Computed values

Nb in place of one Co atom 1.9 Å below the ferromagnetic Co(0001) surface by RPBE on rescaled rev-vdW-DF2 geometries (remark: the same calculation in rev-vdW-DF2 missed its lab check on pure metals) -> substitution energy of Nb for Co relative to solid Nb and ferromagnetic bulk Co 0.19 eV, impurity segregation energy, E(this site) − E(same site type 4.0 Å deep) -0.06 eV
amorphous SiO_x (x = 1.5) in a supercell of composition Si44O66, reaction Si-Si + HCl → Si-Cl + H-Si of one molecule with one Si-Si bond, single site chosen for a low-energy TS: bond length 2.3 Å, Si under attack bound to 2 O and 2 Si, departing Si bound to 3 O and 1 Si with angles of 107°, 108° and 116° to that bond by r2SCAN+rVV10 (remark: the glass is a bond-switching model) -> change in zero-point energy on forming the prereaction complex from the gas-phase molecule and the empty glass 0.06 eV, change in zero-point energy on reaction (from the free molecule and the empty glass) 0.11 eV
monoclinic HfO2, Ti_{Hf}-Mg_{Hf} associate, spin state with total moment 0 μB for defect charge 0 and 1 μB for defect charge -1, metastable form of the defect at charge -1 by r2SCAN (remark: one charge is never the lowest (negative U); from an extrapolated curve; such values missed their lab check) -> reorganization energy in charge state 0, from the optimized geometry of charge state -1 2.17 eV
additional Be atom in porous low-k organosilicate (SiCOH) containing two CH3 groups for every three Si, energetically preferred site of each cell, arithmetic mean over cells by HSE06 on r2SCAN geometries (remark: not checked against measurements; the glass is a bond-switching model) -> (2+/0) transition level above the valence band 3.14 eV
alpha-cristobalite SiO2 (101) surface carrying 4.9 × 10¹⁴ single silanols/cm², band of the rock of CH3 bonded to Al (mixed with the motion of the slab's own bonds; 2 modes per cell) at the reacting site after the step O-SiMe3* + AlMe2(OiPr) → O-AlMe(OiPr)* + SiMe4 (earlier: SiMe3(NMe2) binds at O-H and loses NMe2 as HNMe2), in-plane cell area of 1.6 nm² by PBEsol (remark: such values missed their lab check in r2SCAN+rVV10; the product may have lower forms; less sure, as it couples to atoms that were held) -> harmonic band position averaged over modes with intensities as weights 636 cm⁻¹
rutile O2Ti (space group P42/mnm, tetragonal), Ir_{Ti} center, charge +2, spin 3/2, about D2h symmetry, nucleus: Ti with 6 O at 1.93 to 2.06 Å, 3.63 Å from the atom with the most spin, mean of 4 alike by r2SCAN on HSE06 geometries (remark: hardly checked against measurements for such a metal; in a test radical the isotropic part was over 25% off the all-electron value) -> isotropic hyperfine parameter a for ⁴⁷Ti -0.64 MHz, dipolar hyperfine constant T for ⁴⁷Ti (A∥ = a_iso + 2T) -0.16 MHz
SiH2Cl2/β-Si3N4(0001) with 6.0 nm⁻² Si–H and 6.0 nm⁻² NH, molecularly adsorbed at 0.67 per nm² by r2SCAN+rVV10 -> E_def(surface) 0.01 eV, E_def(adsorbate) 0.01 eV, ΔE_int of the deformed adsorbate and slab -0.43 eV, nonlocal correlation contribution to the adsorption energy (dispersion) -0.26 eV, ΔZPE of adsorption 0.02 eV, maximum harmonic frequency of the adsorbate 2350 cm⁻¹
c-BN, B_{N} center, charge +1, spin 1/2, about Cs symmetry, nucleus: N with 4 B at 1.52 to 1.58 Å, 2.64 Å from the atom with the most spin, mean of 2 alike by PBEsol on HSE06 geometries (remark: the ground state is unsure) -> ¹⁴N isotropic hyperfine coupling constant 2.58 MHz, ¹⁴N dipolar HFCC A_dip (A∥ = A_iso + 2A_dip) 2.54 MHz, integrated spin magnetization in the atom's Voronoi volume 0.038 electrons
bare (111)-oriented platinum surface, surface Pt atom (bonded to 9 Pt, and to I of the adsorbate; level with the adsorbate-free surface's top heavy atom; one of 6 alike) beside reacted SiH2I2 (split into SiH (on Pt), H (on Pt) and 2 × I (on Pt)), at a coverage of 0.94/nm² by r2SCAN+rVV10 (remark: other products may be lower) -> minimum Pt–Pt bond length 2.68 Å, maximum bond distance r_max(Pt–Pt) 2.93 Å, Pt–I(ads) bond length 2.70 Å
reaction Ir(acac)(CO)2(g) + 3/2 N2H4(g) → Ir(s) + 3 HCN(g) + 4 CO(g) + 5 H2(g), acac: acetylacetonate by optB88-vdW//rev-vdW-DF2 (remark: this method missed its lab check, putting depositions too far uphill) -> electronic energy of reaction 7.68 eV, Gibbs reaction energy at 200 °C, all gases at 1 bar each -0.24 eV, Gibbs reaction energy at 300 °C, all gases at 1 bar each -1.57 eV, Gibbs reaction energy at 400 °C, all gases at 1 bar each -2.91 eV
ScF3(100) at its fivefold site, ligand transfer F* + SiBr4 → Br* + SiFBr3, which hands Br to a top Sc atom (originally bonded to 5 F), 1.62 nm² cell by ωB97M-V//r2SCAN+rVV10 (remark: not checked against measurements) -> energy of the lowest-energy bound state located relative to the separated reactants -1.44 eV, ΔE from the most strongly bound state found to the isolated products 0.82 eV
bare (110)-oriented tantalum surface, ordered monolayer of the thiol C6H5F9S (R-SH → RS* + ½ H2, R = 1H,1H,2H,2H-perfluorohexyl), packing density 2.61 molecules/nm², 1 per supercell by rev-vdW-DF2 -> number of gauche defects in the tails 0 per cell, average number of bonds to the surface 4 per molecule, mean molecule–substrate sulfur–tantalum bond distance 2.59 Å
a shorted capacitor of polar (Pca21) Hf0.5Zr0.5O2 (001) between Mo(110) electrodes, 8 cation planes thick, ordered alloy, bcc Mo strained to fit the film, abrupt single-domain model, polarization counted from cubic fluorite, with W in place of the metal of the electrode's first plane at its top interface, polarized toward the top interface, at the interface that the polarization points toward by r2SCAN+rVV10 (remark: not checked against measurements) -> areal density of Hf(film)–W(electrode) contacts 15.1 per nm², minimum distance between Hf in the film and W in the electrode 2.85 Å, avg. contact length, film Hf to electrode W 3.31 Å
aqueous-phase OH⁻ attack cleaving the Hf–N linkage of the HfF3-NH2 cluster representing an oxidized hafnium nitride surface, reactants plus 3 explicit H2O, etchant conc. 1 M, hydrolysis route by LC-ωPBE-D3(BJ)/SMD//B3LYP-D4 (remark: this method missed its lab check; includes the metal's uptake of water; the metal may hold too few waters) -> ΔG of the reactant complex vs. separated reactants (25 °C) -198.8 kJ/mol, activation free energy ΔG‡ for breaking the Hf-N bond at 25 °C (referenced to infinitely separated reactants) -142.5 kJ/mol, relative Gibbs energy of the post-reaction complex (25 °C, separated reactants as zero) -191.4 kJ/mol
RhH(CO)4* + O* → RhH(CO)3* + CO2* on Rh(111) predosed to 10.2 O per nm², in-plane cell area 1.57 nm² by r2SCAN+rVV10//rev-vdW-DF2 (remark: the same calculation in rev-vdW-DF2 missed its lab check on clean surfaces' barriers; it may split as it lands; the barrier may be too high, as the path starts above the reactants' lowest state; the slab's lower magnetic state isn't used) -> activation energy relative to the separately adsorbed reactants 1.99 eV
Pt at the (11-21)[1-100] symmetric tilt grain boundary in hcp Ru, one solute atom per 0.84 nm² by RPBE (remark: the same calculation in r2SCAN missed its lab check) -> segregation energy at the preferred site with respect to the substitutional position in bulk Ru (negative = exothermic) -0.14 eV
a-InZnO (In:Zn = 2:1), O atom (bonded to 4 In at 2.13 to 2.40 Å), melt-quench model no. 7, without defects by r2SCAN (remark: such values missed their lab check; a learned potential made the glass) -> nuclear quadrupole coupling constant C_Q of ¹⁷O 2.11 MHz, quadrupolar asymmetry parameter ηQ 0.51
interstitial O at the coincidence interface of tetragonal MoSi2(110) with O-terminated α-quartz SiO2(0001), most stable interstitial configuration, interfacial area of 1.59 nm² per solute, 9:7 surface-cell matching, rotated 19°, strains of 4.4% and 4% applied to SiO2 by r2SCAN (remark: not checked against measurements; an idealized interface, with no sites tried inside the SiO2; the partner has distorted) -> solute segregation energy from a bulk interstitial position in MoSi2 (negative for binding) -4.90 eV
silicon (100)-(2×1) surface with one NH2 group and one hydrogen atom per dimer and the groups lined up on one side of the row, band of the wag of CH2 bonded to C and N (mixed with the umbrella of CH3 bonded to C; 3 modes per cell) at the reacting site after the step N-H* + Hf(NEtMe)4 → N-Hf(NEtMe)3* + HNEtMe, in-plane cell area of 1.2 nm² by rev-vdW-DF2 (remark: not checked against measurements; the product may have lower forms) -> IR intensity per cell with the field normal to the surface 1.1 km/mol
monoclinic ZrO2 (space group P21/c), Mn on Zr's site, charge -2, spin 5/2, about C1 symmetry, nucleus: Zr with 7 O at 1.97 to 2.33 Å, 3.85 Å from the atom with the most spin by DD-PBE0 on HSE06 geometries (remark: hardly checked against measurements for such a metal; the isotropic part lacks core polarization) -> ⁹¹Zr anisotropic hyperfine coupling constant b (A∥ = a + 2b) -0.19 MHz
YAG (Al5O12Y3), Ni_{i} center by DD-RSH-CAM (remark: a lower state may be missing; a further charge may be stable; this method missed its lab check) -> lowest thermodynamically stable charge state 0.00 e
the aqueous equilibrium [Ca(C6H5O7)(H2O)5]⁻ ⇌ [Ca(C6H5O7)(OH)(H2O)3]²⁻ + H2O + H⁺, ligand, in any protonation state: citrate by PBE0-D3(BJ)/SMD//B3LYP-D4 with 12 explicit outer waters (remark: the same calculation in ωB97M-V/SMD missed its lab check; the method's mean absolute error on like measurements is 2.2 log units) -> −log₁₀ Ka (T = 25 °C) 11.2
amorphous In-Ga oxide (In:Ga = 1:2), Ga atom (bonded to 3 O and 1 H; to 4 O without the defect; 1.69 Å from the defect) at an O vacancy holding two H (charge +2; as one H on metal and a hydroxyl; the missing O was bonded to 2 Ga; nearest metals Ga at 1.8 Å, Ga at 2.0 Å, Ga at 2.7 Å, In at 3.3 Å and In at 3.5 Å) by HSE06 on r2SCAN geometries (remark: such values missed their lab check; a learned potential made the glass) -> nuclear quadrupole coupling constant C_Q of ⁷¹Ga -26.9 MHz
a-InZnO (In:Zn = 1:5), O atom (bonded to 1 In and 2 Zn; to 1 In and 3 Zn without the defect; 3.52 Å from the defect) at an O vacancy (charge +2; the missing O was bonded to 1 In and 3 Zn; nearest metals Zn at 2.2 Å, In at 2.3 Å, Zn at 2.3 Å, Zn at 2.5 Å and Zn at 3.3 Å) by HSE06 on r2SCAN geometries (remark: such values missed their lab check; a learned potential made the glass) -> nuclear quadrupole coupling constant C_Q of ¹⁷O -5.90 MHz
F_O defect in amorphous InGaZnO4 with a low mass density of 4.75 g cm⁻³, oxygen site, original nearest neighbors: Ga 1.82 Å, In 2.15 Å, In 2.16 Å by r2SCAN (remark: a learned potential made the glass; not checked against measurements; one site in one model) -> Fermi level, counted upwards from the conduction band minimum, at which the ion takes two electrons and parts into a neutral O vacancy and a distant ion (charge +1) 0.39 eV
an extra La atom in amorphous HfO2, charge +3, mean over cells by r2SCAN (remark: a learned potential made the glass) -> Bader atomic charge of La at the migration starting point 2.17 e, net magnetic moment (spin) before the hop 0.0 μB, nearest-neighbor distance of La in the initial state of migration 2.30 Å, strain energy of the glass in the initial state of migration 3.82 eV
aqueous species As(C3H2O4)(OH)2⁻, seesaw, singlet, ligand bound by 2 carboxyl O; ligand, in any protonation state: malonate by ωB97M-V/SMD//B3LYP-D4 with no outer waters -> E_HOMO -9.569 eV, E(LUMO) (may correspond to a diffuse state) 1.051 eV, gas-to-solution transfer energy (continuum solvent model) -266.3 kJ/mol, dipole moment about the center of mass 9.12 D
PdSi (space group Pnma, orthorhombic), isolated 1.12 nm thick (100) slab, 16-atomic-layer slab, both surfaces Si-terminated, unrelaxed spacing of 0.97 Å to the subsurface Pd layer, T = 300 K, transport along [001] by r2SCAN (remark: not checked against measurements) -> ballistic conductance per unit width for a Fermi level shift of -0.2 eV 3.52 G₀/nm, ballistic conductance per unit width for a Fermi level shift of -0.1 eV 4.44 G₀/nm, ballistic conductance per unit width for a Fermi level shift of +0.1 eV 6.33 G₀/nm, ballistic conductance per unit width for a Fermi level shift of +0.2 eV 6.62 G₀/nm
bilayer of GaSe-type GaInS2 (S-In-Ga-S from the bottom) on SnSe2 in AbC BccB stacking, stacking sequence read from the bottom up, capital letters denote anions, lattice-matched by strain by rev-vdW-DF2 (remark: not checked against measurements) -> valence-band maximum (VBM) vs. vacuum above the slab -5.758 eV, E_CBM w.r.t. the vacuum above the top surface -5.157 eV
InN:S (P6_3mc, N_S = 8.9×10²⁰ cm⁻³, substitutional on 2.78% of the N sublattice), neutral dopants in a periodic supercell, undoped r2SCAN lattice parameters, without SOC by LAK on r2SCAN geometries (remark: not checked against measurements) -> electron–dopant scattering potential (rms matrix element × cell volume) for states 0.55 Å⁻¹ apart and 1.44 eV from the band edge 33 eV Å³
dimerized Ge(100) (2×1) with a monolayer of H, one on each dimer atom, Cl atom (in Cl3Si; bonded to Si; one of 3 alike) of the adsorbed product of the step Ge-H* + SiCl4 → Ge-SiCl3* + HCl, at a coverage of 0.78/nm² by PBEsol ΔSCF on r2SCAN+rVV10 geometries (remark: not checked against measurements; the product may have lower forms) -> Cl 2p3/2 core-level shift (CLS) from the line of Cl bound to Si in gas-phase SiCl4 -2.42 eV
bixbyite In2O3 (space group Ia-3, cubic), Mg_{In}-Al_{In} associate, charge 0, spin 1/2, on the In site with 6 O at a mean 2.18 Å and the In site with 6 O at a mean 2.19 Å, about C1 symmetry, nucleus: In with 6 O at 2.12 to 2.26 Å, 2.26 Å from the atom with the most spin by PBEsol on HSE06 geometries (remark: a lower, rearranged state exists; the isotropic part lacks core polarization) -> ¹¹⁵In isotropic hyperfine constant -94.3 MHz, anisotropic ¹¹⁵In hyperfine interaction constant b (A∥ = a + 2b) -1.98 MHz